Simulation summary

With r2SCAN meta-GGA, we obtain for cubic BaRuO3 a principal component of the electric field gradient at the barium site of 0.00 ×10²¹ V/m², a principal component of the electric field gradient at the ruthenium site of 0.00 ×10²¹ V/m², a principal component of the electric field gradient at the oxygen site of 11.5 ×10²¹ V/m², an EFG asymmetry parameter η at the O site of 0.00, an absolute value of the nuclear quadrupole coupling constant of oxygen of 7.09 MHz and a highest O NQR frequency of 2.13 MHz.
Calculations on orthorhombic Na2PbZnF8 (Cmmm) with r2SCAN meta-GGA yield a principal component of the electric field gradient at the zinc site of -12.7 ×10²¹ V/m², an EFG asymmetry parameter η at the Zn site of 0.38, an absolute value of the nuclear quadrupole coupling constant of zinc of 37.5 MHz and a highest Zn NQR frequency of 10.9 MHz.
Calculations on monoclinic Sr2Ag6ZnGa (C2/m) with r2SCAN meta-GGA yield a principal component of the electric field gradient at the strontium site of 1.61 ×10²¹ V/m², an EFG asymmetry parameter η at the Sr site of 0.95, an absolute value of the nuclear quadrupole coupling constant of strontium of 11.9 MHz, a highest Sr NQR frequency of 1.83 MHz, a principal component of the electric field gradient at the zinc site of -5.68 ×10²¹ V/m² and an EFG asymmetry parameter η at the Zn site of 0.23.
Calculations on tetragonal Ni2Pt6Ga (P4_2/mnm) with r2SCAN meta-GGA yield a principal component of the electric field gradient at the nickel site of 4.38 ×10²¹ V/m², an EFG asymmetry parameter η at the Ni site of 0.62, an absolute value of the nuclear quadrupole coupling constant of nickel of 17.1 MHz, a highest Ni NQR frequency of 9.10 MHz, a principal component of the electric field gradient at the gallium site of -2.98 ×10²¹ V/m² and an EFG asymmetry parameter η at the Ga site of 0.83.
With r2SCAN meta-GGA, we obtain for tetragonal CaY2AlN (P4/mmm) a principal component of the electric field gradient at the aluminum site of 0.51 ×10²¹ V/m², an EFG asymmetry parameter η at the Al site of 0.00, an absolute value of the nuclear quadrupole coupling constant of aluminum of 1.81 MHz, a highest Al NQR frequency of 0.542 MHz, a principal component of the electric field gradient at the nitrogen site of 0.28 ×10²¹ V/m² and an EFG asymmetry parameter η at the N site of 0.00.
With r2SCAN meta-GGA, we obtain for Y2Rh5ZnB2 (P4/mbm) a principal component of the electric field gradient at the boron site of 0.31 ×10²¹ V/m², an EFG asymmetry parameter η at the B site of 0.64, an absolute value of the nuclear quadrupole coupling constant of boron of 0.305 MHz and a highest B NQR frequency of 0.163 MHz.
With r2SCAN meta-GGA, we obtain for CaAg2Sn2 (I4/mmm) a principal component of the electric field gradient at the calcium site of 0.87 ×10²¹ V/m², an EFG asymmetry parameter η at the Ca site of 0.00, an absolute value of the nuclear quadrupole coupling constant of calcium of 0.858 MHz, a highest Ca NQR frequency of 0.184 MHz, a principal component of the electric field gradient at the silver site of -1.15 ×10²¹ V/m² and an EFG asymmetry parameter η at the Ag site of 0.00.
With r2SCAN meta-GGA, we obtain for orthorhombic Pd8In2Ge (Immm) a principal component of the electric field gradient at the indium site of -4.27 ×10²¹ V/m², an EFG asymmetry parameter η at the In site of 0.08, an absolute value of the nuclear quadrupole coupling constant of indium of 79.7 MHz, a highest In NQR frequency of 13.3 MHz, a principal component of the electric field gradient at the germanium site of 9.41 ×10²¹ V/m² and an EFG asymmetry parameter η at the Ge site of 0.49.